Computed values

formula, system, theory, O-H bond length of the most positive H [Å], zero-point energy [kJ/mol]
aqueous C10H17N2O8⁺ ion, "singlet, protonated at amine N ×2 and carboxyl O ×3; ligand, in any protonation state: ethylenediaminetetraacetate", B3LYP-D4/C-PCM with no outer waters, 0.978, 785.1